| compound | system | functional | force pulling the OH back (at 6.93 fs) [eV/Å] | force pulling the OH back (at 15.15 fs) [eV/Å] | force pulling the OH back (at 24.15 fs) [eV/Å] | force pulling the OH back (at 37.65 fs) [eV/Å] | force pulling the OH back (at 54.15 fs) [eV/Å] |
|---|---|---|---|---|---|---|---|
| hydroxylated anatase TiO2(001), with 4.7 terminal OH per nm² | recoil ejection of OH from the surface, kick along the outward normal to the group OH as a whole, which has 1 O-Ti bond to the surface and whose O lies 0.75 Å below the highest atom, 1.28 nm² cell at 0 K, one trajectory after a recoil of 5.724 eV | r2SCAN molecular dynamics | 3.33 | 2.86 | 1.92 | 1.16 | 0.55 |